DFT results

- Li2Ca2MgSn2Te6 [R3m]: r2SCAN+rVV10 G 17 GPa, Young's modulus 44 GPa
- Li2MgMn3O8 [P4332]: DFT-r2SCAN mean atomic volume 9.7 A^3/atom
- Sr₅Al₂Sb₆ [Pbam]: r2SCAN+rVV10 magnetic moment 0.00 μ_B/atom
- Au₂In₂SeF₆ [Fd-3m]: DFT-r2SCAN magnetic moment 0.00 μ_B/atom